Calculated properties

Compound & Space group & Case & Theory & Remark & Result & experiment \\
\hline
tetragonal Cs2FI & P4/mbm, No. 127 & - & PBEsol & - & hole mass (harmonic mean over directions) 0.730 m_e; shear modulus (Hill average) 6.21 GPa; Young's modulus (Hill average) 16.01 GPa; elastic constant C11 19.44 GPa; elastic constant C12 8.00 GPa & - \\
BrCl5Cr2 & - & two-dimensional (2D) nanosheet & PET-OMat-S (machine-learned potential) & doubtful: the cell and its end members may not have kept one structure & energy of mixing from CrBr3 and CrCl3 as such sheets 1.483 meV/atom & - \\
HSi3 & - & two-dimensional (2D) nanosheet, Br substituted for the outermost H atoms & vdW-DF2 & - & electron affinity 4.21 eV & - \\
trigonal HfSe2 & P-3m1, No. 164 & N_{Se}, doped with 25% nitrogen and biaxially strained by -0.5% in the (0001) plane & PBE+D3(BJ) & - & theoretical gap between filled and empty levels 0.000 eV & - \\
orthorhombic AlH3(010) slab & Pnnm, No. 58 & 11.0-Å-thick slab & SevenNet-0+D3(BJ) (machine-learned potential) & - & surface energy 0.56 J/m² & - \\
hexagonal O2Ti & P6_222, No. 180 & - & PBEsol & - & static dielectric constant 8.1 & O2Ti (phase not stated): static permittivity = 100 (typical value) \\
cubic AgCu4Zr & F-43m, No. 216 & - & PBEsol & doubtful: the k-mesh, or the interpolation on it, may be too coarse & density of states within about 0.4 eV of the Fermi level 0.456 states/eV per atom & - \\
trigonal Ge3Si2Sn & P3m1, No. 156 & In_{Sn}, 1 out of 4 & PET-MAD-S 1.6 (machine-learned potential) & - & substitution energy 0.09 eV & - \\